| Crystal | Space group | Theory | Result |
|---|---|---|---|
| Cu$_2$HfSi$_4$Zr | P4mm, No. 99 | r2SCAN meta-GGA | plasma frequency 4.32 eV; RMS Fermi velocity 5.59 ×10⁵ m/s; ρ·λ 15.6 ×10⁻¹⁶ Ω m²; ω$_p$,min 3.50 eV; plasma frequency along the direction where it is highest 4.67 eV; resistivity–mean free path product along the best axis 13.5 ×10⁻¹⁶ Ω m² |
| Ge$_2$RuTi$_2$ | P4/mbm, No. 127 | r2SCAN meta-GGA | Ti 3d electron count per atom (filled states) 2.9; centroid of the occupied Ti 3d PDOS (E$_F$ = 0) -2.03 eV; Ru 4d electron count per atom (filled states) 7.4; centroid of the occupied Ru 4d PDOS (E$_F$ = 0) -2.54 eV; Ge 4s electron count per atom (filled states) 1.3; centroid of the occupied Ge 4s PDOS (E$_F$ = 0) -9.72 eV |
| Cr$_4$MnV$_3$ | P4/mmm, No. 123 | r2SCAN meta-GGA | electronic DOS at the Fermi energy 0.66 per eV per atom |
| GeSb$_2$Sc$_5$ | Pnma, No. 62 | r2SCAN meta-GGA | Sb 5s electron count per atom (filled states) 1.6; centroid of the occupied Sb 5s PDOS (E$_F$ = 0) -10.09 eV; Sb 5p electron count per atom (filled states) 4.0; centroid of the occupied Sb 5p PDOS (E$_F$ = 0) -3.32 eV |
| ScAg2 | Cmcm | r2SCAN meta-GGA | C$_{abs}$/V of a small sphere in water (400–700 nm) 26 μm²/μm³; C$_{abs}$/V of a small sphere in water (700–1350 nm) 7.1 μm²/μm³ |
| AlCuGd | P$\bar{6}$2m, No. 189 | r2SCAN meta-GGA | volume per atom 19.3 Å³/atom |
| AcCe$_2$LaN$_4$ | P2/m, No. 10 | r2SCAN meta-GGA | plasma frequency 2.20 eV; RMS Fermi velocity 2.36 ×10⁵ m/s; ρ·λ 28.8 ×10⁻¹⁶ Ω m²; ω$_p$,min 1.69 eV; plasma frequency along the direction where it is highest 2.43 eV; resistivity–mean free path product along the best axis 23.5 ×10⁻¹⁶ Ω m² |
| C8H8BrNO2 | P21 | r2SCAN+rVV10 | elastic shear modulus 5.3 GPa; modulus of elasticity 14.0 GPa; Poisson ratio 0.31; density ρ 1.89 g/cm^3; bulk modulus B 11.6 GPa; universal anisotropic index 2.3 |
| Al$_2$MnRu | P4/mmm, No. 123 | r2SCAN meta-GGA | R(450 nm) 53 %; R(550 nm) 51 %; R(633 nm) 49 %; R(650 nm) 49 % |
| RuSc$_3$ | Cmcm, No. 63 | r2SCAN meta-GGA | heat of formation -0.36 eV/atom |
| BaCe(PO$_4$)$_2$ (barium cerium(IV) phosphate) | C2/c, No. 15 | r2SCAN meta-GGA | Ba 5p electron count per atom (filled states) 6.0; barycentre of the filled part of the Ba 5p band referenced to the valence band edge E$_v$ -10.05 eV; Ce 5d electron count per atom (filled states) 1.3; barycentre of the filled part of the Ce 5d band referenced to the valence band edge E$_v$ -3.49 eV; Ce 4f electron count per atom (filled states) 0.8; barycentre of the filled part of the Ce 4f band referenced to the valence band edge E$_v$ -1.34 eV |
| AlCu$_7$Y$_2$ | P$\bar{4}$m2, No. 115 | r2SCAN meta-GGA | electronic DOS at the Fermi energy 0.50 per eV per atom |